Computed values

At the DD-RSH-CAM level, a zirconium dopant on a bismuth site (Zr_Bi) in rhombohedral bismuth selenide [No. 166] (remark: further charges may be stable) shows a (+/0) thermodynamic transition level above the valence band edge of 0.69 eV and a (+/0) thermodynamic transition level below the conduction band edge of 0.00 eV.
At the r2SCAN with HSE06 band edges level, a zinc antisite on the copper site (Zn_Cu) in stannite-type CZTS (growth conditions giving the lowest defect formation energy) shows a formation energy (EF = Eg/2) of 0.39 eV.
At the r2SCAN+rVV10 with HSE06 band edges level, a missing magnesium atom (V_Mg) in MgCd2Te3 [No. 9] (remark: further charges may be stable) shows a spectral width of the emission at T = 300 K (e⁻ capture, initial q = -1) of 0.29 eV.
At the r2SCAN level, a (110)-oriented PrV2Al20 surface [No. 227] (outermost layer 1.5 Al (out of 5 Al), subsurface a half-occupied layer of VAl, 2 Al, 3.5 Al (out of 5 Al) and PrVAl5) shows a work function Φ of 4.27 eV.